RPBE//rev-vdW-DF2 gives the conversion of adsorbed AlH₃ and adsorbed NiCl₂ into adsorbed AlH₃Cl and adsorbed NiCl on Al-terminated NiAl(100) (remark: this method puts whole depositions too far uphill) a reaction energy with each species adsorbed separately of -0.25 eV. harmonic transition-state theory on rev-vdW-DF2 predicts that the reaction Zn(C2H5)2* → Zn(C2H5)* + C2H5* on Ir(111) precovered with 1.9 hfac per nm² (1.61 nm² cell, hfac: hexafluoroacetylacetonate) (remark: this method missed its lab check on clean surfaces' barriers; may be too fast, as any rise to the separated fragments isn't counted; further bonds break past the saddle) has a log10 of the forward rate constant in s⁻¹ at 200 °C of 12.2, a log10 of the forward rate constant in s⁻¹ at 300 °C of 12.2, a log10 of the forward rate constant in s⁻¹ at 400 °C of 12.2 and a log10 of the reactive sticking probability at 300 °C, assuming no blocking by the layer of 0.0. r2SCAN molecular dynamics predicts that a knocked-on boron atom in boron nitride (h-BN structure, bonded to 3 N, 192-atom cell, 0 K, r2SCAN+rVV10 lattice parameters, PKA direction [0.37 -1 0.63 0.62] in four-index notation, 58° off-bond, 0.6 Å impact parameter on the N atom 4.1 Å ahead) (remark: not checked against measurements; from the kinematics of one head-on collision with a free atom) has a threshold H ion energy for any lasting displacement damage of 120 eV, a threshold He ion energy for any lasting displacement damage of 47.4 eV, a threshold B ion energy for any lasting displacement damage of 37.4 eV, a threshold F ion energy for any lasting displacement damage of 40.5 eV, a threshold Ar ion energy for any lasting displacement damage of 55.8 eV and a threshold As ion energy for any lasting displacement damage of 84.9 eV. PBEsol at r2SCAN's lattice predicts that Si on La's site next to Zr on La's site in hexagonal La2O3 (space group P-3m1) (charge +2, C1 but nearly Cs symmetry, local vibrational mode: the 3rd highest of 4 found about its light atoms, mainly a stretch of O-Si) (remark: its lab check passed, but had no case like this) has a wave number within the harmonic approximation of 792 cm^-1. HSE06//r2SCAN+rVV10 predicts that the reaction O(surface) + 2 HCl(g) → 2 Cl(surface) + H2O(g) on initially bare monoclinic WO3(001), after replacing 2.8 O per nm² by 2 Cl each (1.08 nm² cell) (remark: not checked against measurements) has an average ΔE of reaction over the coverage range from zero to the present coverage of -0.11 eV and a mean ΔE_rxn from 1.8 nm⁻² up to this coverage of -0.10 eV. LAK on r2SCAN geometries gives an O atom (bonded to 5 Zn; to 4 Zn without the defect; 3.17 Å from the defect) at interstitial H (charge -1; as H on metal; nearest metals Zn at 1.6 Å, Zn at 2.4 Å, Zn at 2.4 Å, Zn at 2.7 Å and Zn at 3.2 Å) in amorphous In-Zn oxide (In:Zn = 1:3) (remark: such values missed their lab check; a learned potential made the glass; usually not the lowest form at this charge; includes a lasting rearrangement of the glass) a ¹⁷O C_Q of 2.45 MHz. r2SCAN with HSE06 band edges gives the tungsten interstitial (Wᵢ) in cubic scandium sesquioxide (remark: a lower state may be missing; spin-orbit coupling matters here, and is left out; less sure for a partly filled d or f shell; a charge may not be stable; the host's gap may be too narrow) a (2+/1+) CTL above the VBM of 3.03 eV and a (2+/1+) CTL below the CBM of 2.66 eV. PBEsol on r2SCAN geometries gives the recoil ejection of Al from the surface of F,H-passivated AlN(10-10) (1 F per outermost Al, 1 H per outermost N) (primary knock-on atom Al, 2.45 Å deeper than the outermost atom, 4 Al–N bonds to the slab, directed along the normal toward vacuum, 0.93 nm² cell, 0 K) (remark: not checked against measurements) a vertical dissociation energy for removing a neutral aluminum atom at fixed geometry of 14.18 eV. transition-state theory with Eckart tunneling on PW6B95-D3(BJ)//ωB97X-D3(BJ) gives the gas-phase protolysis Pt(CH3)2(cod) + PH3 → Pt(CH3)(PH2)(cod) + CH4 (cod: 1,5-cyclooctadiene) (remark: the same calculation in ωB97M-V missed its lab check on rates) a log10 of the high-pressure-limit rate constant (cm³ molecule⁻¹ s⁻¹) at 100 °C of -29.5, a log10 of the high-pressure-limit rate constant (cm³ molecule⁻¹ s⁻¹) at 200 °C of -26.3, a log10 of the high-pressure-limit rate constant (cm³ molecule⁻¹ s⁻¹) at 300 °C of -24.2 and a log10 of the high-pressure-limit rate constant (cm³ molecule⁻¹ s⁻¹) at 400 °C of -22.7. r2SCAN meta-GGA gives a Ga atom (bonded to 4 O; to 5 O without the defect; 2.47 Å from the defect) at an O vacancy with one H 2.6 Å away (charge -1; as H on metal; the missing O was bonded to 1 Ga and 2 Zn; the metals nearest to the vacant site are Zn at 1.4 Å, Zn at 1.5 Å, Zn at 1.8 Å, Ga at 2.5 Å and Zn at 2.9 Å) in amorphous gallium-zinc oxide (1:5 Ga:Zn) (remark: such values missed their lab check; a learned potential made the glass; it may ionize in a larger cell; metals trap two of the electrons, and in HSE06 such forms are almost never as stable as charge +1) a quadrupole interaction constant C_Q of the ⁷¹Ga nucleus of 16.6 MHz and an asymmetry parameter η of the electric field gradient tensor of 0.57. HSE06 + one-dimensional multiphonon theory gives a vacancy–oxygen defect pair (Vac_Ga–O_N) in gallium mononitride (total magnetization (μB): 1 for q = -1, 0 for q = -2) (remark: other routes probably dominate; such values missed their lab check badly, and real capture can be far faster) an electron capture cross-section σ_n at 300 K via direct multiphonon emission, defect charge q = -1 before capture of 1.7e-21 cm², an electron capture cross-section σ_n at 150 K via direct multiphonon emission, defect charge q = -1 before capture of 2.7e-22 cm², an electron capture cross-section σ_n at 450 K via direct multiphonon emission, defect charge q = -1 before capture of 6e-21 cm², an electron trapping coefficient at 300 K via direct multiphonon emission, trap charge state -1 prior to capture of 4.6e-14 cm³/s and an apparent activation energy for thermally activated electron capture, from σ_n(T) near 300 K, capture at charge -1 of 0.08 eV. r2SCAN+rVV10 with HSE06 band edges predicts that Ga on Pb's site in rock-salt PbSe (space group Fm-3m) (remark: this method missed its lab check on levels) has a ZPL energy for electron capture by the 0 charge state of 0.56 eV.